First-principles data

Ba2 Br2 Mg1 S2 (space group #139), (100) biaxial strain, ε = +1%; HSE06; calculated smallest direct gap 3.747 eV
O2 Se1 Y2 (space group #164), uniaxial [11-20] strain of -3%, laterally clamped; HSE06; calculated smallest direct gap 3.349 eV
C3 Si2 Zr1 (space group #44); B3LYP (remark: doubtful); calculated smallest direct gap 1.668 eV
Cd1 In1 P1 S1 (space group #160); mBJ; calculated smallest direct gap 1.872 eV
LiNbO3-type ZnSnO3 (space group R3c), +2.25% uniaxial strain along [0001], other dimensions held; DD-r²SCANH; calculated smallest direct gap 3.881 eV [measured: unstrained ZnSnO3 (R3c): band gap = 3.4 eV]
As1 Ba1 O8 P1 Zr1 (space group #8), (001) biaxial strain, ε = -1.6%; PBEsol; calculated smallest direct gap 4.169 eV
ordered In0.5Al0.5P0.5Sb0.5 (space group #25); HSE06; calculated smallest direct gap 0.931 eV
B1 N4 P1 Si1 (space group #146), +4.5% biaxial strain in (10-10), no Poisson relaxation; HSE06; calculated smallest direct gap 5.664 eV
Al1 As2 B1 (space group #115); TM; calculated smallest direct gap 0.694 eV
Al2 In1 N1 P2 (space group #44); HSE06; calculated smallest direct gap 1.732 eV; reciprocal of the direction-averaged inverse hole effective mass 0.490 m_0
Ca3BAsO3 (space group P63/mmc); r²SCAN50; calculated smallest direct gap 5.212 eV
F (space group #69), at 2 GPa; vdW-DF3-opt2; calculated smallest direct gap 1.851 eV